PET-OMat-S (machine-learned potential) predicts that RhVMo2 (P4/mmm) has a GH of 58.47 GPa, a VRH-averaged elastic modulus E of 161.9 GPa, a C11 of 296.3 GPa, a C12 of 195.1 GPa, a C13 of 210.0 GPa and a C33 of 281.7 GPa.
r²SCAN predicts that Sb3Al2P3As2 (Imm2) (remark: without LO-TO splitting) has a highest optical phonon frequency at Γ of 422 cm-1.
DSH predicts that B2PAs (P-4m2) ([100] axis strained by -3.6%, remaining dimensions unchanged) has a calculated band gap Eg of 1.40 eV.
r2SCAN+D3(BJ) gives RhO2F6 (P-1) (under an applied pressure of 4 GPa) a magnetization M of 0.11 Bohr magnetons per atom.
r²SCAN gives Sr5BaSi2O10 (Fmm2) (-1.2% (001) biaxial strain) an average volume per atom of 14.5 Å³/atom.
HSE06 predicts that 2H-GaCuO2 (P63/mmc) has a calculated band gap Eg of 2.45 eV. In the lab, GaCuO2 (phase not stated) shows an optical gap of 3.6 eV (direct absorption edge, at F and L points).
EAM (force field) predicts that Cu4TiAgPt4 (Pmmm) (-1.5% (100) biaxial strain) (remark: doubtful: it relaxed to a cell whose proportions differ from the given one's by over 8%) has a minimum optical phonon frequency ω_min at the Γ point (imaginary modes negative) of 36.34 cm-1.
r²SCAN predicts that Ta4Mo (R-3m) (+1.5% uniaxial strain along [11-20]) has an electronic DOS in a window of about ±0.2 eV centered on the Fermi energy of 1.019 states/eV per atom, a strain energy of 2.222 meV per atom and a σ_uniaxial (tensile > 0) of 2.817 GPa.
HSE03 predicts that Zr3GeSn2 (P3m1) has an average volume per atom of 25.4 Å³/atom.
r2SCAN+D3(BJ) predicts that CdZnS2 (I-42d) has a mean electronic dielectric constant ε∞ of 5.494 and a mean long-wavelength refractive index of 2.344.
r²SCAN predicts that ScLiSeTe (P3m1) has an average lattice thermal conductivity at 300 K of 5.402 W/(m K), an in-plane (⊥ c) lattice thermal conductivity at 300 K of 7.148 W/(m K), a κL along the c axis at 300 K of 1.910 W/(m K) and an average κL at 300 K (isotopically pure) of 5.513 W/(m K).
PET-OMat-S (machine-learned potential) predicts that PbSn5Se6 (C2/m) has an average volume per atom of 28.2 Å³/atom.
LDA predicts that PbSi3CGe3 (Pmm2) has a formation enthalpy of 0.30 eV per atom.
r²SCAN predicts that VGa3O7 (R3m) (+1% (11-20) biaxial strain) has a strain energy of 1.749 meV per atom and a mean in-plane stress σ∥ (positive = tensile) of 2.369 GPa.
r²SCAN gives Zn3Mg2S4Te (R3m) (-0.75% (0001) biaxial strain) (remark: without LO-TO splitting) a highest optical phonon frequency at Γ of 405 cm-1.
r²SCAN gives WTiC2 (R3m) (remark: without LO-TO splitting) a highest optical phonon frequency at Γ of 755 cm-1.